First-principles data

vitreous InGaZnO4, reaction Zn-O + HCl → Zn-Cl + H-O of one molecule with one Zn-O bond, at one 1.95 Å bond picked as typical, with the attacked Zn bonded to 4 O, and the leaving O to 2 Zn and 2 In at angles of 93°, 93° and 127° to the bond, in the product
functional: r2SCAN+rVV10
remark: a learned potential made the glass; other bonds change too; the molecule falls apart with no barrier; the attacked bond doesn't fully break
distance from the attacked Zn to the leaving O: 2.02 Å
distance from the attacked Zn to the molecule's Cl: 2.67 Å
distance from the molecule's Cl to the transferred H: 2.66 Å
distance from the leaving O to the transferred H: 0.98 Å

substitutional gallium on an titanium site in a-TiSi, mean over sites
functional: RPBE on r2SCAN geometries
remark: not checked against measurements; a learned potential made the glass; some hops end in hardly any well; only 2 sites gave a value; sites were chosen for an easy hop of the host's atom
barrier to hop into a neighbouring Ti vacancy: 0.09 eV

bromine-terminated silicon (100) in the 2×1 reconstruction (one Br at each end of every dimer), one impact of a neutral 25 eV Kr atom, incident along the normal, aimed at a point 0.1 Å from the highest Si atom, on a line that passes 0.77 Å from Br 2.1 Å above the top and 0.10 Å from Si at the top, slab at 0 K, depths below the host's highest atom, negative above it
functional: r2SCAN molecular dynamics
remark: one trajectory, not a mean
kinetic energy of the slab (at 1.3 fs): 0.00 eV
kinetic energy of the slab (at 9.8 fs): 0.00 eV
kinetic energy of the slab (at 18.4 fs): 0.01 eV
kinetic energy of the slab (at 27.3 fs): 0.25 eV
kinetic energy of the slab (at 38.4 fs): 5.56 eV
kinetic energy of the slab (at 41.3 fs): 8.62 eV

a-In-Ga-O (cation ratio In:Ga = 2:1), O atom (bonded to 1 In and 2 Ga; 3.51 Å from the defect) at an O vacancy (charge +2; the missing O was bonded to 3 In; nearest metals In at 2.2 Å, In at 2.3 Å, In at 2.5 Å, In at 3.4 Å and In at 3.4 Å)
functional: LAK on r2SCAN geometries
remark: such values missed their lab check; a learned potential made the glass; the sign means little, as η is near 1
quadrupole coupling C_Q of ¹⁷O: -4.40 MHz

a-Ga-Zn-O (cation ratio Ga:Zn = 1:2), Ga atom (bonded to 4 O; 3.53 Å from the defect) at an O vacancy (charge +2; the missing O was bonded to 1 Ga and 3 Zn; nearest metals Zn at 2.5 Å, Zn at 2.7 Å, Zn at 2.8 Å, Zn at 2.9 Å and Ga at 3.0 Å)
functional: DFT-r2SCAN
remark: such values missed their lab check; a learned potential made the glass; includes a lasting rearrangement of the glass; the sign means little, as η is near 1
quadrupole coupling C_Q of ⁷¹Ga: 17.2 MHz
field-gradient asymmetry η: 0.96

distorted form of the adsorbate-free c-TaN(100) surface, C atom (bonded to H and 2 C; C-C 1.37 to 1.46 Å) of intact adsorbed Pt(MeCp)Me3, coverage 0.65 per nm²
functional: RPBE ΔSCF on r2SCAN+rVV10 geometries
remark: not checked against measurements; the thin slab distorts; the surface is metastable, as it has a lower form; partly dissociated, with a bond stretched by over 18%; the slab is probably too thin, so it may be 0.4 eV off
core-level C 1s binding-energy shift (relative to C bonded to H, 2 C and Pt in gaseous Pt(MeCp)Me3, 1.43, 1.43 and 2.33 Å from its heavy neighbours, after adding the adsorbate-free surface's work function): -2.46 eV

otherwise clean GaAs(001)-β2(2×4) surface, reaction In(CH3)2* → InCH3* + CH3* (decomposition of an adsorbed fragment; the group's CH3 moves to a surface As atom that is bonded to its site, and its In atom bonds to a surface As atom that is two bonds from its site) at a threefold atom at the trench's edge and the dimer atom that it bears (Ga-CH3 and As-In(CH3)2), 2.55 nm² cell
functional: rev-vdW-DF2//r2SCAN+rVV10
remark: not checked against measurements; the surface rearranged as it relaxed
reaction energy (to the product, at the best site found): -0.13 eV

CH2CCH* dissociation into CH2C* and CH* on the Al/Ru-terminated RuAl(110) surface
functional: optB88-vdW//rev-vdW-DF2
remark: the same calculation in rev-vdW-DF2 missed its lab check
activation barrier from the adsorbed reactant: 0.91 eV

Hf0.5Zr0.5O2 on Si(001) with an interfacial SiO2 layer, O atom (bonded to 1 Si at 1.63 Å and 1 Zr at 1.94 Å with an angle of 130°; 3.1 Å from the defect's centre; 2.2 Å into the amorphous SiO2 from the SiO2/Hf0.5Zr0.5O2 interface nearest the channel's lower face) at interstitial H (charge -1; 2.5 Å into the amorphous SiO2 from the SiO2/Hf0.5Zr0.5O2 interface nearest the channel's lower face) in a stack
functional: HSE06 ΔSCF
remark: atoms' shifts narrowly missed their lab check; one small model of the interface; atoms move off their sites
core-level O 1s binding-energy shift (relative to the same atom without the defect): 0.05 eV

Mo(110) (clean), band of the rock of CH3 bonded to C (mixed with the wag of CH2 bonded to C and Zn; the 4th highest in wavenumber of 5 such; 2 modes per cell) at the reacting site after the step ZnEt2 → ZnEt* + Et*, 1.1 nm² cell
functional: DFT-PBEsol
remark: not checked against measurements; the product may have lower forms
infrared intensity (per cell, field normal to the surface): 1.5 km/mol

cubic AsIn (F-43m, No. 216), copper interstitial at a coherent twin boundary (CTB) lying on (111), a rotation twin, charge +1
functional: HSE06 on r2SCAN geometries
remark: not checked against measurements
segregation energy (on the lowest site in the fault, negative if bound, from the side of the polar fault on which the guest's energy is lower): 0.001 eV

InP (F-43m) with 6.25% of the In atoms replaced by Hg (1.2×10²¹ cm⁻³), periodic array of neutral dopants, at the undoped r2SCAN+rVV10 lattice
functional: DFT-r2SCAN
remark: the same calculation in HSE06 missed its lab check
change from spin-orbit coupling in the optical effective mass (undoped host with as many holes in rigid bands): 4 %

α-Al2O3, interstitial Ni, charge +1, spin 1/2, about Ci symmetry, nucleus: Al with 6 O at 1.84 to 1.99 Å, 3.68 Å from the atom with the most spin, mean of 2 alike
functional: DFT-HSE06
remark: the isotropic part lacks core polarization
principal ²⁷Al hyperfine value (smallest in size): 2.84 MHz
principal ²⁷Al hyperfine value (middle in size): 3.01 MHz
principal ²⁷Al hyperfine value (largest in size): 4.79 MHz

O penetration into Ru(0001), the most weakly bound atom of an adsorbed layer of 15.7 O atoms/nm² (9 per cell), with the others left on the surface, from its most stable site on the surface to that up to 2.15 Å deep
functional: BEEF-vdW on rescaled rev-vdW-DF2 geometries
remark: not checked against measurements
overall barrier (without zero-point energy): 4.63 eV

H_i in the interfacial region of Al2O3 on Si(001), 0.8 Å into the amorphous Al2O3 from interface 2, the lower (001) face of Si against Al2O3, bonded to 1 O at charge +1, bonded to 1 Si at charge -1, Fermi level at the VBM of Si, against H2 molecules
functional: HISS
remark: one site in one model; the defect moves or rebonds away from this site; not checked against measurements
formation energy (charge 0): 1.40 eV

a single Ga adatom on monolayer WSe2
functional: transition-state theory on rev-vdW-DF2 with r2SCAN+rVV10's prefactor
remark: the same calculation in r2SCAN+rVV10 missed its lab check on barriers; only a scale, as the barrier is under 3 kT
rate per path of hopping in the easiest direction (250 °C): 9.1e+10 s⁻¹
rate per path of hopping in the easiest direction (400 °C): 1.7e+11 s⁻¹